Q: What does DFT (r2SCAN) give for Hf3FeRu4 [P4/mmm]?
A: The states at the Fermi level per eV per atom of its element (Hf 5d) is 0.16, the states at the Fermi level per eV per atom of its element (Fe 3d) is 0.18 and the states at the Fermi level per eV per atom of its element (Ru 4d) is 0.20.

Q: What does DFT (r2SCAN) give for BaHg6 [Pnma, no. 62]?
A: The states at the Fermi level per eV per atom of its element (Ba 5d) is 0.92 and the states at the Fermi level per eV per atom of its element (Hg 5d) is 0.008.

Task: estimate the DFT (r2SCAN) result for WMo2 [C2/m, no. 12].
Answer: states at the Fermi level per eV per atom of its element (W 5d) 0.37 and states at the Fermi level per eV per atom of its element (Mo 4d) 0.45

Task: estimate the DFT (r2SCAN) result for BaPdGe3 [Cmcm, no. 63].
Answer: states at the Fermi level per eV per atom of its element (Ba 5d) 0.20, states at the Fermi level per eV per atom of its element (Pd 4d) 0.21, states at the Fermi level per eV per atom of its element (Ge 4s) 0.044 and states at the Fermi level per eV per atom of its element (Ge 4p) 0.31

Task: estimate the DFT (r2SCAN) result for YSc2Ga [Cmcm].
Answer: states at the Fermi level per eV per atom of its element (Y 4d) 0.69, states at the Fermi level per eV per atom of its element (Sc 3d) 0.87, states at the Fermi level per eV per atom of its element (Ga 4s) 0.013 and states at the Fermi level per eV per atom of its element (Ga 4p) 0.30

Q: What does DFT (r2SCAN) give for Mg2In3Ga4 [P-1, no. 2]?
A: The states at the Fermi level per eV per atom of its element (In 5s) is 0.12, the states at the Fermi level per eV per atom of its element (In 5p) is 0.31, the states at the Fermi level per eV per atom of its element (Ga 4s) is 0.096 and the states at the Fermi level per eV per atom of its element (Ga 4p) is 0.31.

Q: What does DFT (r2SCAN) give for Y2Sc2Sn2O [I4/mmm, no. 139]?
A: The states at the Fermi level per eV per atom of its element (Y 4d) is 0.73, the states at the Fermi level per eV per atom of its element (Sc 3d) is 0.74, the states at the Fermi level per eV per atom of its element (Sn 5s) is 0.005, the states at the Fermi level per eV per atom of its element (Sn 5p) is 0.19 and the states at the Fermi level per eV per atom of its element (O 2p) is 0.044.

Task: estimate the DFT (r2SCAN) result for Fe2CoGaN [P4/mmm, no. 123].
Answer: states at the Fermi level per eV per atom of its element (Fe 3d) 0.71, states at the Fermi level per eV per atom of its element (Co 3d) 0.99, states at the Fermi level per eV per atom of its element (Ga 4s) 0.081, states at the Fermi level per eV per atom of its element (Ga 4p) 0.090 and states at the Fermi level per eV per atom of its element (N 2p) 0.10

Q: What does r²SCAN+rVV10 give for GdI [R-3m, no. 166]?
A: The states at the Fermi level per eV per atom of its element (Gd 5d) is 0.27, the states at the Fermi level per eV per atom of its element (Gd 4f) is 0.052 and the states at the Fermi level per eV per atom of its element (I 5p) is 0.026.

Task: estimate the r²SCAN+rVV10 result for Ba2Pd4AuBi3 [P-4m2, no. 115].
Answer: states at the Fermi level per eV per atom of its element (Ba 5d) 0.44, states at the Fermi level per eV per atom of its element (Pd 4d) 0.33, states at the Fermi level per eV per atom of its element (Au 5d) 0.088, states at the Fermi level per eV per atom of its element (Bi 6s) 0.035 and states at the Fermi level per eV per atom of its element (Bi 6p) 0.62

Task: estimate the DFT (r2SCAN) result for Pd4Au5Zn2 [P2/m, no. 10].
Answer: states at the Fermi level per eV per atom of its element (Pd 4d) 0.22, states at the Fermi level per eV per atom of its element (Au 5d) 0.091 and states at the Fermi level per eV per atom of its element (Zn 3d) 0.005

Q: What does DFT (r2SCAN) give for ScCu2Zn2 [I4/mmm, no. 139]?
A: The states at the Fermi level per eV per atom of its element (Sc 3d) is 1.00, the states at the Fermi level per eV per atom of its element (Cu 3d) is 0.089 and the states at the Fermi level per eV per atom of its element (Zn 3d) is 0.008.

Q: What does DFT (r2SCAN) give for Ba2Ag3AuZn4 [P-4m2, no. 115]?
A: The states at the Fermi level per eV per atom of its element (Ba 5d) is 0.67, the states at the Fermi level per eV per atom of its element (Ag 4d) is 0.029, the states at the Fermi level per eV per atom of its element (Au 5d) is 0.054 and the states at the Fermi level per eV per atom of its element (Zn 3d) is 0.004.

Task: estimate the DFT (r2SCAN) result for Hf3Se [I-4, no. 82].
Answer: states at the Fermi level per eV per atom of its element (Hf 5d) 0.69 and states at the Fermi level per eV per atom of its element (Se 4p) 0.079

Task: estimate the DFT (r2SCAN) result for Pd8AsP2 [C2/m, no. 12].
Answer: states at the Fermi level per eV per atom of its element (Pd 4d) 0.23, states at the Fermi level per eV per atom of its element (As 4s) 0.061, states at the Fermi level per eV per atom of its element (As 4p) 0.30 and states at the Fermi level per eV per atom of its element (P 3p) 0.38

Task: estimate the DFT (r2SCAN) result for Heusler Ru2TaAl [Fm-3m].
Answer: states at the Fermi level per eV per atom of its element (Ru 4d) 0.007, states at the Fermi level per eV per atom of its element (Ta 5d) 0.025 and states at the Fermi level per eV per atom of its element (Al 3p) 0.001